DFT results

With DFT (r2SCAN), we obtain for FeGe₂TaO₆ (Fm3̄m) (remark: doubtful: it includes the strain energy of another functional's geometry) a ΔEf of -1.48 eV/atom.